Simulation summary

With PBE0-D3(BJ), we obtain for the gas-phase reaction Hf(NMe2)4(PH3) → Hf(NMe2)4 + PH3 a Hf-P bond length to the leaving ligand in the reactant of 2.984 Å, a cumulative Wiberg-Mayer bond order of the leaving ligand to the remaining fragment of 0.23, a k<sub>rel</sub> (relaxed force constant) of the bond undergoing dissociation of 21 N/m, a net charge on the dissociating ligand in the undissociated reactant from Bader analysis of 0.01 e and a bond snapping energy (electronic, unrelaxed fragments) of 45 kJ mol⁻¹.